H interstitial in an amorphous Ga-Zn mixed oxide (Ga:Zn = 1:1 by moles of metal) (number of atoms: 162, sample index: 4) was studied in HISS (remark: a learned potential made the glass; the activation energy is too high, to judge by measurements; the highest saddle's energy is only estimated), where its long-range migration barrier from the lowest-energy site, charge state +1 equals 1.60 eV. Within r2SCAN+rVV10, a slab model of the tetragonal ZrO₂ (100) surface (P42/nmc, free-standing, 8 cation layers) (orientation given for a 3.6 × 3.6 × 5.2 Å bulk cell, top and bottom each with 1 × (O exchanged for 2 Cl) per 37 Å²) (remark: not checked against measurements) is found to have a ⟨d(Cl–cation)⟩ for surface Cl bound to 1 cation of 2.38 Å, an avg. Bader charge of surface Cl (1-fold cation-coordinated) of -0.63 e, an average metal–chlorine bond distance for surface Cl bonded to 2 cations of 2.75 Å, an average Bader charge of 2-fold coordinated surface Cl of -0.71 e, an average metal–oxygen bond distance for surface O bonded to 3 cations of 2.09 Å and an average Bader charge of 3-fold coordinated surface O of -1.29 e. Within ωB97M-V/SMD//B3LYP-D4, the aqueous cleavage of the Si-Ge bond of SiH-Ge at a corner of a ten-atom cage cut from silicon and capped with H, as on a (111) face, with Si elsewhere (a cluster model of SiGe) by OH⁻ (3 further explicit waters, etchant at 1 mol/L, an alternative to the lowest path found, associative path) (remark: this method missed its lab check; rough, as a constrained structure stands in for a saddle; ωB97M-V's barriers for Ge and SiGe are far above those from measured etch rates) is found to have an activation free energy at 25 °C (largest rise from the reactants or any earlier minimum) of 53.1 kJ mol⁻¹. Within r²SCAN, Lu/Ta co-substituted Pca2₁ Hf₀.₅Zr₀.₅O₂ (Lu on 3.12% of cation sites, Ta on 3.12% of cation sites) (stress-free, one SQS (Hf₁₅Zr₁₅LuTaO₆₄), homogeneous switching, polar layers become spacers and spacers become polar) (remark: not checked against measurements; another path to the same state is lower) is found to have a ferroelectric switching barrier of 64.1 meV per formula unit. the reaction As(O)H₂(g) + e⁻ → As(O)H(g) + H⁻(g) was studied in CCSD(T)//ωB97X-D3(BJ) (remark: not checked against measurements), where its E_th (thermochemical, 0 K) equals 0.81 eV. Within B2GP-PLYP-D3(BJ)//ωB97X-D3(BJ), dissociative electron capture by Ir(PF₃)₃ in the gas phase giving Ir(PF₃)₂ + PF₃⁻ (remark: not checked against measurements) is found to have an E_th (thermochemical, 0 K) of 2.33 eV. The reaction O-H* + Hf(NMe2)4 → O-Hf(NMe2)3* + HNMe2 (Hf(NMe2)4 = tetrakis(dimethylamido)hafnium) at a full inhibitor layer of aniline (bound by aniline + OH* → C6H6N* + H2O; 2.7 per nm²) on a-TiO₂ with an OH site density of 4.1 sites/nm² (1.46 nm² of surface per supercell) was studied in r2SCAN+rVV10 (remark: one patch of a glass that a learned potential made), where its d_TS(H–N), reacting atoms equals 1.47 Å, its d_TS(Hf–O), reacting atoms equals 2.43 Å, its d_TS(O–H), reacting atoms equals 1.09 Å and its d_TS(Hf–N), reacting atoms equals 2.17 Å. Within HSE06-D3(BJ)//r2SCAN+rVV10, the reaction HfBr* + 3 Cl* → Hf vacancy + HfCl3Br(g) at a top Hf atom (originally bonded to 4 O and 3 Cl) on Cl-terminated m-HfO₂(1̄11) (9.2 Cl nm⁻²) (periodic surface cell, 1.31 nm² in area) (remark: not checked against measurements; includes the strain of a crowded layer; may include a rearrangement of the surface) is found to have an energy to desorb the etch product of 1.83 eV. Within PBEsol + Landauer transport, the Σ13(510)[001] symmetric tilt GB in fcc Al (remark: the same calculation in r2SCAN missed its lab check) is found to have a Sharvin-corrected specific resistance of 0.270 fΩ m², a mean reflection coefficient for electrons of 29.2 % and an area-normalized Landauer conductance of 1.084 ×10¹⁵ S/m². *SiH₂ → *SiH + *H over W(110) was studied in rev-vdW-DF2 (remark: not checked against measurements), where its Δ_rE for separately adsorbed species equals -0.44 eV. Interstitial Ag in alpha-quartz SiO2 [P3221] was studied in r2SCAN with HSE06 band edges (remark: a lower state may be missing; the carriers may be the host's own; a charge may not be stable; a further charge may be stable), where its most positive stable charge equals 2 e. V_O defect in amorphous In-Ga-Zn oxide, In/Ga/Zn = 2/1/3 (mean of 4 O sites, each with 3 In + 1 Zn nearest neighbours, E_F = CBM, against ½O₂) was studied in HSE06 (remark: a learned potential made the glass; not checked against measurements), where its ΔE_f (charge +2) equals 3.08 eV. Within ωB97X-D3(BJ), gaseous TiCl3(acac) (name: (acetylacetonato)trichlorotitanium) is found to have a minimum Cl-Ti-O angle of 87 deg, a widest Cl–Ti–O angle of 172 deg and a ∠O–Ti–O of 82 deg. the second transition state in the aqueous oxidation of the Si-C bond of SiF3-CH3 (a cluster model of a low-k organosilicate) by HO2⁻ (3 further explicit waters, etchant at 1 mol/L, multistep oxidation; at this point: Si-O forms, C-O forms, Si-C breaks, O-O breaks and H transfer) was studied in B3LYP-D4/C-PCM, where its Si–C distance to the leaving group equals 2.111 Å and its magnitude of the imaginary vibrational frequency equals 547 cm-1. Within LAK on r2SCAN geometries, an O atom (bonded to 3 Ga; 2.95 Å from the defect) at an O vacancy (charge 0; the missing O was bonded to 3 Ga; nearest metals Ga at 1.5 Å, Ga at 1.6 Å, Ga at 2.2 Å, Ga at 3.4 Å and Ga at 3.5 Å) in Ga₂O₃ (amorphous) (remark: such values missed their lab check; a learned potential made the glass) is found to have a ¹⁷O C_Q of 5.55 MHz. Ru [#194] (uniaxial strain ⊥ (0001), zero transverse strain) was studied in r²SCAN (remark: past the first instability in r2SCAN), where its true stress at 9% tensile strain equals 43.1 GPa, its true stress at 12% tensile strain equals 50.8 GPa, its true stress at 15% tensile strain equals 55.6 GPa, its true stress at 18% tensile strain equals 57.4 GPa, its true stress at 21% tensile strain equals 57.0 GPa and its true stress at 24% tensile strain equals 55.3 GPa. Within LAK, F_N in an amorphous-HfO₂ stack between TiN(001) electrodes carrying 5.2×10¹⁴ additional O per cm² (electrode termination layer at interface 1, bonded to 1 Hf and 5 Ti atoms, sheet density 8.6×10¹³/cm²) (remark: one site in one model; includes another atom's leaving its site) is found to have a fluorine Bader charge of -0.85 e. the gas-phase dissociation GaMe2F⁺ → GaMe2⁺ + F was studied in ωB97M-V//ωB97X-D3(BJ) (remark: not checked against measurements), where its fragmentation energy at 0 K equals 2.11 eV. Within PBE0-D3(BJ)//ωB97X-D3(BJ), the reaction VOF₃(g) + e⁻ → VF₃(g) + O⁻(g) (remark: not checked against measurements) is found to have an E_th (thermochemical, 0 K) of 3.94 eV. Within B2GP-PLYP-D3(BJ)//ωB97X-D3(BJ), the gas-phase dissociative electron attachment e⁻ + SbH2Ph → SbHPh⁻ + H (remark: not checked against measurements) is found to have an E_th (thermochemical, 0 K) of 1.23 eV. Within LAK on r2SCAN geometries, InGaZnO₄ in the R3m structure with 11.1% Ge occupancy of the Zn positions (dopant density 1.4×10²¹ cm⁻³) (layered Ga/Zn ordering, periodically repeated neutral impurities, r2SCAN lattice of the pure host crystal, spin-orbit coupling not included) (remark: the same calculation in HSE06 missed its lab check) is found to have a m_opt,∥c (undoped host, RBA, matched electron concentration) of 0.957 m0 and a conductivity effective mass perpendicular to c (pristine host, rigid-band model, same electron density) of 0.535 m0. Within r2SCAN+rVV10, CHF3 adsorbed on β-Si3N4(0001) with 6.0 F and 6.0 NH per nm² (coverage 0.67 per nm², intact) is found to have a Bader net charge on the adsorbed molecule or its fragments of -0.01 e and a vacuum level shift upon adsorption of 0.35 eV. Within PBEsol (partly with r2SCAN force constants) + T-matrix and Boltzmann transport, an argon interstitial (Arᵢ) in diamond cubic Si (neutral, defect concentration 1 × 10²⁰ cm⁻³) (remark: the same calculation in r2SCAN missed its lab check) is found to have a lattice thermal conductivity suppression (1 − κ_L/κ_L,0) at room temperature of 43 % and a Δ(1/κ) at room temperature of 5.8 m K/kW. Within r2SCAN+rVV10//rev-vdW-DF2, the reaction CH3CH2I* → CH3CHI* + H* on Cu(111) (remark: the same calculation in rev-vdW-DF2 missed its lab check) is found to have an E_TS − E_IS, with the adsorbed reactant as initial state of 1.41 eV and a transition-state energy referenced to the vapor-phase reactant of 0.53 eV.